First-principles data

| Formula | Symmetry | Functional | Volume [Å³/atom] |
|---|---|---|---|
| Al₃InGa₂Te₆ | No. 8 | DFT (LDA) | 25.0 |